[HSE06 ΔSCF on r²SCAN+rVV10 geometries] hydroxyl-covered monoclinic ZrO2(-111) with a bridging OH density of 4.5 × 10¹⁴ cm⁻², surface Zr atom (bonded to 6 O, and to N of the adsorbate; 1.4 Å below the adsorbate-free surface's top heavy atom; one of 2 alike) beside intact adsorbed Zr(NEtMe)4, coverage 0.75 per nm² (remark: its lab check passed, but had no case like this; its calibration, in a metal, may not carry over; a bond of the surface opens; less sure for a transition metal in a compound): E_B(Zr 3d5/2) (adsorbate-free surface E_vac = 0, calibrated to one experimental line) = 186.05 eV
[PBEsol ΔSCF on r²SCAN+rVV10 geometries] α-cristobalite SiO2(101) surface with 4.9 single silanol groups per nm², Zr atom (in C6H18N3O3Zr; bonded to 3 N, and to 2 O of the surface) of the adsorbed product of the step O-Zr(NMe2)3* + O3 → O-Zr(NMe2)2(NMeCH2-OOOH)* (earlier: Zr(NMe2)4 binds at O-H and loses NMe2 as HNMe2), coverage 0.61 per nm² (remark: its lab check passed, but had no case like this; its calibration, in a metal, may not carry over; the product may have lower forms; less sure for a transition metal in a compound): E_B(Zr 3d5/2) (adsorbate-free surface E_vac = 0, calibrated to one experimental line) = 186.12 eV
[HSE06 ΔSCF on r²SCAN+rVV10 geometries] hydroxylated α-Al2O3(0001), with 15.3 bridging OH per nm², Zr atom (in ClZr; bonded to Cl, and to 3 O of the surface) of the adsorbed product of the step O-H* + (O)2ZrCl2* → (O)3ZrCl* + HCl (earlier: ZrCl4 binds at O-H and loses Cl as HCl, then the grafted group loses Cl as HCl to another O-H), coverage 0.73 per nm² (remark: its lab check passed, but had no case like this; its calibration, in a metal, may not carry over; the product may have lower forms; less sure for a transition metal in a compound): E_B(Zr 3d5/2) (adsorbate-free surface E_vac = 0, calibrated to one experimental line) = 185.49 eV
[PBEsol ΔSCF on r²SCAN+rVV10 geometries] adsorbate-free β-Si3N4(10-10), Zr atom (in Cl2Zr; bonded to 2 Cl, and to 3 N of the surface) of reacted ZrCl4 (split into Cl2Zr (on N and Si) and 2 × Cl (on Si)), coverage 0.76 per nm² (remark: its lab check passed, but had no case like this; its calibration, in a metal, may not carry over; other products may be lower; less sure, as electrons probably drifted into a level that the hole pulls down; less sure for a transition metal in a compound): E_B(Zr 3d5/2) (adsorbate-free surface E_vac = 0, calibrated to one experimental line) = 187.37 eV
[r²SCAN ΔSCF on r²SCAN+rVV10 geometries] p(2×2) asymmetric-dimer reconstruction of clean Ge(100), Zr atom (bonded to 4 N, and to 2 Ge of the surface) of intact adsorbed Zr(NMe2)4, coverage 0.78 per nm² (remark: its lab check passed, but had no case like this; its calibration, in a metal, may not carry over; less sure, as electrons probably drifted into a level that the hole pulls down; less sure for a transition metal in a compound): E_B(Zr 3d5/2) (adsorbate-free surface E_vac = 0, calibrated to one experimental line) = 185.79 eV